Computed values

## AgTlO₂ (space group R3̄m)
LDA results
mean density of states in a window of roughly ±0.2 eV centred on EF: 0.248 states/eV per atom
average vF: 2.308 10⁵ m/s

## C₂N₂ (cyanogen) (space group Pbca), at 1 GPa
RS-DDH results
calculated smallest valence-to-conduction band gap at the same k-point: 8.010 eV

## IrSi₂ (space group C2/m)
GGA-PBEsol results
average volume per atom: 14.7 A^3/atom

## Ta4V5 (space group P-3m1)
HSE results
remark: doubtful: it relaxed to a cell whose proportions differ from the given one's by over 8%
mean density of states in a window of roughly ±0.2 eV centred on EF: 0.996 states/eV per atom
arithmetic mean of the Voigt and Reuss shear moduli: 44.60 GPa
modulus of elasticity (Hill average): 124.5 GPa
single-crystal elastic constant C11: 267.9 GPa
single-crystal elastic constant C12: 155.3 GPa
single-crystal elastic constant C13: 162.7 GPa

## Pd10CdGaAs2 (space group Pmmm), +1% biaxial strain in the (100) plane
GGA-PBEsol results
average volume per atom: 15.6 A^3/atom

## RuNiSi (space group P4/nmm)
TPSS results
remark: doubtful: it includes the strain energy of another functional's geometry
enthalpy of formation: -0.43 eV/atom

## CsRbPdSe2 (space group Imm2)
r²SCAN results
calculated band-gap energy: 1.09 eV

## Ba₂CN₂H₂ (space group P3̄m1)
B1WC results
lowest zone-centre optic mode frequency (negative when imaginary): 48.61 1/cm